{"compound": "w-aluminum nitride", "system": "complex formed by Ga at the Al position and a vacant N site, charge +2, spin 1/2, about Cs symmetry, nucleus: Al with 4 N at 1.87 to 1.91 Å, 3.02 Å from the atom with the most spin, mean of 2 alike", "method": "HSE06", "remark": "rough, as it's sensitive to the k-mesh; the isotropic part lacks core polarization", "smallest-magnitude principal component of A(²⁷Al) [MHz]": 8.54, "²⁷Al principal hyperfine constant Aii (middle in magnitude) [MHz]": 8.68, "largest-magnitude principal component of A(²⁷Al) [MHz]": 10.7}